Computed values

formula & symmetry & system & experiment & method & remark & result \\
\hline
BaCl$_{2}$ (barium chloride) & Pnma & - & - & rSCAN & doubtful & m$_{h}$* (harmonic average over directions) 1.176 mₑ \\
Sc2Ge2Se5 & P-3m1 & - & - & DFT (PBE) & - & m$_{h}$* (harmonic average over directions) 0.636 mₑ \\
HfGeSi$_{4}$N$_{8}$ & I$\bar{4}$ & +1.5% uniaxial strain along [001] & - & GFN1-xTB (tight binding) & doubtful & m$_{h}$* (harmonic average over directions) 6.388 mₑ \\
SrCaAsI & Pmm2 & - & - & r2SCAN+D3(BJ)-ATM & - & m$_{h}$* (harmonic average over directions) 0.896 mₑ \\
Zr$_{2}$Se$_{3}$S & - & sheet, -1.5% biaxial strain in its plane & - & GFN1-xTB (tight binding) & - & m$_{h}$* (harmonic average over directions) 0.398 mₑ; strain energy 3.919 meV atom⁻¹; mean normal membrane stress (tension positive) -1.004 N/m \\
tetragonal ZrOS & P4/nmm & -0.75% biaxial strain in the (001) plane & - & DFT (PBEsol) & - & m$_{h}$* (harmonic average over directions) 0.474 mₑ \\
Zr$_{2}$SnSiO$_{8}$ & I$\bar{4}$m2 & -1% biaxial strain in the (001) plane & - & DFT (PBE) & doubtful & m$_{h}$* (harmonic average over directions) 3.323 mₑ \\
33R-silicon carbide & - & -3% uniaxial strain along [1-100], other dimensions held & unstrained SiC (4H, P63mc): hole mass = 1 m_e (density-of-states) & GFN1-xTB (tight binding) & - & m$_{h}$* (harmonic average over directions) 1.036 mₑ \\
Cs$_{2}$Pb$_{2}$ClBr$_{5}$ & Fmm2 & - & - & DFT (PBEsol) & - & m$_{h}$* (harmonic average over directions) 0.220 mₑ \\
TiSi$_{2}$C$_{3}$ & P3m1 & +3% uniaxial strain along [0001], other dimensions held & - & DFT (PBE) & - & m$_{h}$* (harmonic average over directions) 0.730 mₑ; strain energy 12.13 meV atom⁻¹; σ (uniaxial, tension positive) 11.28 GPa \\
KH2PO3Te & Cm & +2.4% uniaxial strain along [010], other dimensions held & - & r2SCAN meta-GGA & doubtful & m$_{h}$* (harmonic average over directions) 1.773 mₑ \\
CaZrO$_{2}$F$_{2}$ & R3m & - & - & DFT (PBEsol) & doubtful & m$_{h}$* (harmonic average over directions) 5.557 mₑ \\
GaAlO$_{3}$ & R$\bar{3}$c & - & - & DFT (PBEsol) & - & m$_{h}$* (harmonic average over directions) 0.774 mₑ \\
Sr2HfSi2O8 & P4bm & - & - & DFT (PBE) & doubtful & m$_{h}$* (harmonic average over directions) 7.509 mₑ \\
BaCaTi2O6 & Fm-3m & -1.5% biaxial strain in the (111) plane & - & vdW-DF-cx & doubtful: the result may have an error that comes from the set-up or the analysis & m$_{h}$* (harmonic average over directions) 1.159 mₑ \\
Ba$_{2}$InNbO$_{6}$ (barium indium niobate) & P4/mmm & +0.5% biaxial strain in the (001) plane & - & vdW-DF2 & - & m$_{h}$* (harmonic average over directions) 0.677 mₑ \\
InSbCl$_{3}$I$_{3}$ & P3 & - & - & RPBE+D3 & doubtful & m$_{h}$* (harmonic average over directions) 3.603 mₑ \\
Ge$_{3}$Si$_{13}$ & Cm & - & - & DFT (PBE) & - & m$_{h}$* (harmonic average over directions) 0.185 mₑ \\
TiGe$_{3}$O$_{8}$ & Immm & - & - & DFT-LDA & - & m$_{h}$* (harmonic average over directions) 1.525 mₑ \\
GeO$_{2}$ (germanium oxide) & C2/c & -0.8% biaxial strain in the (001) plane & - & DFT (PBE) & doubtful & m$_{h}$* (harmonic average over directions) 5.990 mₑ \\
AlB$_{3}$N$_{3}$As & Pmm2 & - & - & revPBE+D3(BJ) & doubtful & m$_{h}$* (harmonic average over directions) 0.405 mₑ \\
Ga$_{2}$Al$_{3}$As$_{5}$ & R3m & - & - & DFT (PBE) & - & m$_{h}$* (harmonic average over directions) 0.138 mₑ \\
TiSiC$_{2}$ & P3m1 & - & - & WC & - & m$_{h}$* (harmonic average over directions) 0.692 mₑ \\
Mg$_{3}$ZnO$_{4}$ & Pmmm & +1.12% shear strain between [001] and [100] & - & PBE+D3(BJ) & - & m$_{h}$* (harmonic average over directions) 1.400 mₑ \\
Hg$_{2}$PbS$_{2}$Se & I$\bar{4}$m2 & - & - & DFT (PBEsol) & - & m$_{h}$* (harmonic average over directions) 0.352 mₑ \\
KMgSb & P4/nmm & - & - & DFT-LDA & doubtful & m$_{h}$* (harmonic average over directions) 0.500 mₑ \\
cubic perovskite YAlO3 & Pm-3m & - & - & DFT (PBE) & - & m$_{h}$* (harmonic average over directions) 0.752 mₑ; G$_{VRH}$ 137.7 GPa; Young's modulus E in the Hill approximation 336.4 GPa; single-crystal elastic constant C11 368.7 GPa; single-crystal elastic constant C12 117.8 GPa \\
MgZnO$_{2}$ & P3m1 & -2% biaxial strain in the (10-10) plane & - & PBE+D3 & doubtful & m$_{h}$* (harmonic average over directions) 0.767 mₑ \\
CdZn$_{4}$S$_{4}$Se & R3m & - & - & DFT (PBEsol) & - & m$_{h}$* (harmonic average over directions) 0.346 mₑ \\
CuTe$_{2}$I & P2$_{1}$/c & - & - & r2SCAN meta-GGA & doubtful & m$_{h}$* (harmonic average over directions) 0.822 mₑ \\
α-PbF2 & Pnma & -0.5% biaxial strain in the (010) plane & - & DFT (PBEsol) & - & m$_{h}$* (harmonic average over directions) 1.673 mₑ; strain energy 0.185 meV atom⁻¹; mean in-plane stress σ$_{∥}$ (positive = tensile) -0.400 GPa \\
Ta2NbVO10 & Pm & -1.6% biaxial strain in the (001) plane & - & r2SCAN meta-GGA & - & m$_{h}$* (harmonic average over directions) 2.551 mₑ; strain energy 6.446 meV atom⁻¹; mean in-plane stress σ$_{∥}$ (positive = tensile) -4.785 GPa \\